DFT results

trigonal NbLiO3, scandium replacing lithium, with the pure elements as reservoirs; r2SCAN with HSE06 band edges (remark: not checked against measurements); energy of defect formation with the Fermi level at the gap centre: -5.01 eV; lowest-formation-energy charge state at midgap: 2 e
Mg3CdTe4 (P-43m), interstitial W, an ordered alloy, with the pure elements as reservoirs; HSE06 (remark: a lower state may be missing; a hybrid suits this metal reservoir poorly; not checked against measurements); energy of defect formation with the Fermi level at the gap centre: 5.45 eV; lowest-formation-energy charge state at midgap: 2 e; defect formation energy ΔH_D,q (q = +3, E_F = E_V): 1.93 eV; defect formation energy ΔH_D,q (q = +2, E_F = E_V): 2.69 eV; defect formation energy ΔH_D,q (q = +1, E_F = E_V): 4.18 eV; defect formation energy ΔH_D,q (q = 0, E_F = E_V): 5.89 eV
ordered Ga0.875Al0.125As (F-43m, no. 216), molybdenum replacing gallium, an ordered alloy, on the 4a site with 4 As neighbours at a mean 2.46 Å, with the pure elements as reservoirs; rev-vdW-DF2 with HSE06 band edges (remark: not checked against measurements); energy of defect formation with the Fermi level at the gap centre: 2.84 eV; lowest-formation-energy charge state at midgap: 1 e
macedonite (TiPbO3), strontium replacing lead, with the pure elements as reservoirs; rev-vdW-DF2 with HSE06 band edges (remark: not checked against measurements); energy of defect formation with the Fermi level at the gap centre: -4.29 eV; lowest-formation-energy charge state at midgap: 0.00 e